Computed values

Te diffusion along the Σ11 (113)[1-10] symmetric tilt grain boundary in fcc Rh was studied in DFT (r2SCAN) (remark: this method missed its lab check), where its E(substitutional Te) − E(most stable Te state there) equals 0.00 eV and its E(Te_Rh + V_Rh pair) − E(most stable Te state there) equals 0.93 eV.